{"formula": "Cl5HgKMg", "sg": "C2/c", "xc": "r2SCAN+rVV10", "K 3p PDOS per atom integrated over occupied states": 6.0, "potassium 3p band centre (filled states only, valence band top at zero) [eV]": -11.42, "Hg 5d PDOS per atom integrated over occupied states": 10, "mercury 5d band centre (filled states only, valence band top at zero) [eV]": -5.18, "Cl 3p PDOS per atom integrated over occupied states": 5.7, "chlorine 3p band centre (filled states only, valence band top at zero) [eV]": -1.45}
{"formula": "CoFe2", "sg": "P4/mmm", "xc": "r2SCAN with spin–orbit coupling", "cobalt orbital moment m_orb for S ∥ c [μ_B]": 0.061, "orbital moment per Co atom (M ∥ a) [μ_B]": 0.061}
{"formula": "Cl6GePmTl", "sg": "P-31c", "xc": "hybrid DFT (HSE06)", "remark": "4f levels left out", "calculated minimum vertical gap between the valence and conduction bands [eV]": 4.65, "calculated SOC-corrected band gap [eV]": 4.24, "calculated smallest same-k valence-to-conduction gap with SOC [eV]": 4.29}
{"formula": "BaO8V4", "sg": "C2/m", "xc": "r2SCAN+U", "effective valence band density of states (300 K) [per cm³]": 6.9e+19, "splitting between the top valence band and the next same-spin band [eV]": 0.26, "absolute energy difference between the majority- and minority-spin VBMs [eV]": 2.43}
{"formula": "Ac3Al5O14Sn", "sg": "P321", "xc": "DFT (r2SCAN)", "average Bader volume of Al [Å3]": 3.5, "average Bader volume of Ac [Å3]": 21.7, "average Bader volume of Sn [Å3]": 9.6, "average Bader volume of O [Å3]": 15.3}
{"formula": "Ba3S4Sr", "sg": "Cmmm", "xc": "hybrid DFT (HSE06)", "calculated minimum vertical gap between the valence and conduction bands [eV]": 3.15, "calculated SOC-corrected band gap [eV]": 3.08}
{"formula": "B4Rh8Zn5", "sg": "Cmmm", "xc": "DFT (r2SCAN)", "imaginary part of the interband dielectric function at 3 eV": 11, "imaginary part of the interband dielectric function at 5 eV": 8.3}
{"formula": "Cl2S2Ti", "sg": "C2/m", "xc": "r2SCAN+rVV10", "Cl quadrupolar coupling constant C_Q (absolute value) [MHz]": 16.8, "highest Cl NQR frequency [MHz]": 9.59}
{"formula": "(C6H8N2)(C6I2F4)", "sg": "P-1", "xc": "r2SCAN+rVV10 shifted to the HSE06 gap", "long-wavelength refractive index": 1.82, "high-frequency dielectric constant ε_∞": 3.30, "index of refraction at 589 nm": 1.87, "birefringence in the long-wavelength limit": 0.390, "birefringence Δn at 589 nm": 0.436, "V-number": 22}
{"formula": "Ni4Pd2Pt3", "sg": "C2/m", "xc": "DFT (r2SCAN)", "magnetic moment per atom [μB per atom]": 0.58}
{"formula": "AgAuCu", "sg": "P21/m", "xc": "DFT (r2SCAN)", "mean atoms-in-molecules (AIM) charge on Cu [e]": 0.27, "mean atoms-in-molecules (AIM) charge on Ag [e]": 0.11, "mean atoms-in-molecules (AIM) charge on Au [e]": -0.38}
{"formula": "Fe3IrP2", "sg": "Pmc21", "xc": "DFT (r2SCAN)", "N(E_F) [per eV per atom]": 0.21}
{"formula": "MgP2Pd4", "sg": "Cmmm", "xc": "DFT (r2SCAN)", "formation energy per atom [eV atom⁻¹]": -0.59}
{"formula": "B6BrCs3H12Se4", "sg": "P63mc", "xc": "DFT (r2SCAN)", "Br 4p PDOS per atom integrated over occupied states": 5.8, "bromine 4p band centre (filled states only, valence band top at zero) [eV]": -0.63}
{"formula": "FeLa4Sn", "sg": "Immm", "xc": "DFT (r2SCAN)", "magnetic moment per atom [μB per atom]": 0.26}
{"formula": "C16H20MnN2O18", "sg": "P-1", "xc": "r2SCAN+U+rVV10", "N 2p PDOS per atom integrated over occupied states": 1.8, "nitrogen 2p band centre (filled states only, valence band top at zero) [eV]": -9.19, "H 1s PDOS per atom integrated over occupied states": 0.4, "hydrogen 1s band centre (filled states only, valence band top at zero) [eV]": -7.76, "Mn 3d PDOS per atom integrated over occupied states": 5.2, "manganese 3d band centre (filled states only, valence band top at zero) [eV]": -2.14}